| crystal | space group | system | functional | remark | result |
|---|---|---|---|---|---|
| NiAs-type titanium(II) sulfide | - | Sc atom occupying a Ti lattice site, on 1 of 18 sublattice sites | PBEsol | - | substitution energy -0.4 eV |
| CaTi2Ir2 | I4/mmm | neutral Ca vacancy defect, 25-atom cell, chemical potentials of the pure elements | r2SCAN+SOC | doubtful: it includes the strain energy of another functional's geometry | defect formation energy 3.5 eV |
| ZnInPS(11-20) slab | R3m | 16.0 Å thick layer | PBEsol | - | ionization potential 5.4 eV |
| In3Al4As7 | Cm | Si atom occupying an As lattice site (site 1 of 7), on 1 of 21 sublattice sites | HSE06 | - | calculated widest gap near the Fermi level 1.376 eV; calculated gap between filled and empty levels 0.000 eV |